Computed values

When Sn-site Nb (Nb<sub>Sn</sub>) in BiSnSbO<sub>6</sub> (space group P312) is calculated with r2SCAN with HSE06 band edges (remark: further charges may be stable), the emission width at 300 K (hole capture at charge 0) is 0.59 eV.
We ran r2SCAN with HSE06 band edges on a Cs vacancy (V<sub>Cs</sub>) in Cs<sub>4</sub>Mg<sub>3</sub>H<sub>10</sub> (space group Cmce) (Wyck. 8f, x/a = 0, y/b = 0.05, z/c = 0.36) and found that its transition level above valence band (+1/-1) is 1.90 eV and its transition level below conduction band (+1/-1) is 2.37 eV.
When the Ga–Ga complex (Ga<sub>Si</sub>–Ga<sub>Si</sub>) in zinc-blende SiGe (ordered alloy phase) is calculated with HSE, the binding energy (positive if they attract) (Fermi level at the valence band's top) is 0.10 eV, the binding energy (positive if they attract) (Fermi level at mid-gap) is -0.31 eV, the binding energy (positive if they attract) (Fermi level at the conduction band's bottom) is -0.31 eV and the binding energy (positive if they attract) (between neutral defects) is 0.10 eV.
When a neutral Ge vacancy (V<sub>Ge</sub>) in Ba<sub>3</sub>GeO<sub>5</sub> (space group I4/mcm) (at the Ge-rich extreme) is calculated with r²SCAN, the change of net moment is 0.0 μB.
When the (130) surface of SnS (space group Cmc21) (ending in S over Sn) is calculated with r2SCAN+rVV10, the surface energy is 0.5 J/m².
When Cu-vacancy-assisted migration of Cu-site Re in copper (space group Fm-3m) (fcc) is calculated with r²SCAN (remark: The lowest form has the vacancy as far from the guest as the definition allows, so they may repel, and be kept together only by the definition), the migration barrier (in all three dimensions) is 1.40 eV, the top of the highest hop in which the guest moves is 1.40 eV, the activation energy of diffusion is 2.52 eV, the vacancy formation energy is 1.18 eV and the solute-vacancy binding energy (positive if they attract) is 0.05 eV.
When the (100) surface of Ba2TaO5 (space group Pnma) (ending in BaO2 over O, Ta and Ba, from the bulk band edges) is calculated with HSE, the ionization potential is 6.5 eV.
We ran HSE on B migration by the interstitial mechanism in SiC (4H, charge +3) (remark: this method missed its lab check) and found that its migration barrier (within the (0 0 1) plane) is 1.50 eV.
We ran HSE on the (10-11) facet of Ag<sub>3</sub>VSe<sub>3</sub>S (space group R3m) (a half layer of Ag termination above Se, from the bulk band edges) and found that its electron affinity is 2.9 eV.
We ran r2SCAN+rVV10 with HSE06 band edges on N on Se's site in MgCdSe2 (space group P3m1) (site 1b at 1/3 2/3 0.11) and found that its transition level above valence band (+3/+2) is 0.05 eV, its transition level below conduction band (+3/+2) is 2.31 eV, its transition level above valence band (0/-1) is 0.37 eV and its transition level below conduction band (0/-1) is 1.99 eV.
We ran r2SCAN with HSE06 band edges on a native Si interstitial (Si<sub>i</sub>) in δ-strontium metasilicate (at the allowed chemical potentials that minimize its formation energy) and found that its formation energy with Fermi level at valence band top (charge +4) is -8.65 eV, its formation energy with Fermi level at valence band top (charge +3) is -5.41 eV, its formation energy with Fermi level at valence band top (charge +2) is -3.39 eV, its formation energy with Fermi level at valence band top (charge +1) is 0.67 eV, its formation energy with Fermi level at valence band top (charge 0) is 4.74 eV and its formation energy with Fermi level at valence band top (charge -1) is 9.13 eV.
We ran HSE on interstitial H in Zn3TeSe2 (space group Cc) and found that its transition level above valence band (+1/-1) is 1.38 eV and its transition level below conduction band (+1/-1) is 0.89 eV.
When As-site Si (Si<sub>As</sub>) in CaGa<sub>2</sub>As<sub>2</sub> (space group P6<sub>3</sub>/mmc) is calculated with r2SCAN with HSE06 band edges, the transition level above valence band (0/-1) is 0.01 eV and the transition level below conduction band (0/-1) is 0.47 eV.
When Fe on Cu's site in CuAlTeSe (space group Cc) is calculated with r2SCAN with HSE06 band edges, the unpaired electrons (charge +1) is 4 and the unpaired electrons (charge 0) is 3.
When Zn-vacancy-assisted migration of Zn-site Ti in zinc(II) selenide (space group F-43m) (zinc-blende, neutral charge state) is calculated with r²SCAN, the migration barrier (in all three dimensions) is 1.23 eV and the top of the highest hop in which the guest moves is 1.01 eV.
When the (0001) surface of ScMgAu2Si2 (space group P-6m2) (ending in half a plane of Mg over Au) is calculated with r²SCAN, the work function is 3.4 eV.
When the (10-11) facet of ZrCu<sub>2</sub>P<sub>2</sub> (space group P-3m1) (Cu termination above P) is calculated with r²SCAN, the work function is 4.2 eV.
When the (110) surface of ScFe4Al8 (space group I4/mmm) (ending in half a plane of Fe over 2 Al) is calculated with r²SCAN, the outer atoms move out from slab middle (Fe) is -0.14 Å.
We ran r²SCAN on the (110) facet of Ga<sub>4</sub>Al<sub>5</sub> (space group Cmmm) (GaAl<sub>2</sub> termination above Ga) and found that its work function is 4.0 eV.
We ran r2SCAN+rVV10 with HSE06 band edges on Mg on Al's site in AgCdAlTe3 (space group Cm) (in the growth that favours it most) (remark: further charges may be stable) and found that its formation energy with Fermi level in mid gap is -0.08 eV.
When AgScP<sub>2</sub>S<sub>6</sub> (space group P-31c) is calculated with r2SCAN+rVV10 with HSE06 band edges, the p type limit above valence band is 0.26 eV and the n type limit below conduction band is 1.09 eV.
When a Bi vacancy (V<sub>Bi</sub>) in AgBi<sub>2</sub>Se<sub>3</sub>Cl (space group P2<sub>1</sub>/m) (at (0.19, 0.25, 0.93) on a 2e lattice site) is calculated with r2SCAN+rVV10 with HSE06 band edges, the transition level above valence band (+1/-3) is 0.42 eV and the transition level below conduction band (+1/-3) is 0.68 eV.
When a Te vacancy (V<sub>Te</sub>) in AgZn<sub>2</sub>AlTe<sub>4</sub> (space group I-42m) is calculated with r2SCAN+rVV10 with HSE06 band edges, the unpaired electrons (charge +2) is 0.00, the unpaired electrons (charge 0) is 0.00, the unpaired electrons (charge -1) is 1 and the unpaired electrons (charge -2) is 0.00.
When the (010) surface of CsBiGeS4 (space group P21/c) (ending in half a plane of S over half a plane of S, S, Bi, Ge, Cs2S2, Ge, Bi, S and 2 S) is calculated with r2SCAN+rVV10, the filled surface states above valence top is 0.67 eV and the tensile surface stress averaged over directions is 0.0 N/m.
When the (110) facet of Nd<sub>3</sub>Au<sub>3</sub>Bi<sub>4</sub> (space group I-43d) (a half layer of Bi termination above NdAu, from the bulk band edges) is calculated with HSE (remark: 4f levels left out), the ionization potential is 4.6 eV.
We ran r²SCAN on the (001) facet of In<sub>4</sub>GeS<sub>3</sub> (space group I4/mmm) (In<sub>2</sub>GeS termination above In<sub>2</sub>S<sub>2</sub>) and found that its work function is 4.1 eV.
When Sn on Ba's site in cubic BaSnO3 (space group Pm-3m) is calculated with r2SCAN with HSE06 band edges (remark: further charges may be stable), the zero phonon line (hole capture at charge 0) is 1.43 eV, the relaxation energy (hole capture at charge 0) is 0.94 eV, the mean phonon energy (hole capture at charge 0) is 41 meV, the lower bound on the Huang Rhys factor (hole capture at charge 0) is 22.9 and the classical barrier to nonradiative capture (hole capture at charge 0) is 0.06 eV.
When the (20-1) facet of CuGeSiP<sub>3</sub> (space group Cm) (Ge termination above P) is calculated with r²SCAN, the work function is 5.1 eV.
We ran r2SCAN+rVV10 on the (001) face of Rb3SmP2S8 (space group P21) (outermost layer Rb, subsurface S, from the bulk band edges) (remark: 4f levels left out) and found that its ionization potential is 4.7 eV.
When the (110) surface of Nb5GaSb2 (space group I4/mcm) (ending in 2 Ga over 2 Nb) is calculated with r²SCAN, the work function is 4.7 eV.
When the (110) facet of CaMg<sub>4</sub>Sn<sub>2</sub> (space group P4<sub>2</sub>/mnm) (a half layer of Mg termination above Sn and, on the other side, a half layer of Mg termination above Ca<sub>2</sub>Sn<sub>2</sub>) is calculated with r²SCAN, the mean surface energy is 0.74 J/m² and the mean tensile surface stress averaged over directions is 0.4 N/m.
We ran HSE on the (110) facet of cubic perovskite strontium germanate (a half layer of O termination above SrGeO, from the bulk band edges) and found that its ionization potential is 8.1 eV.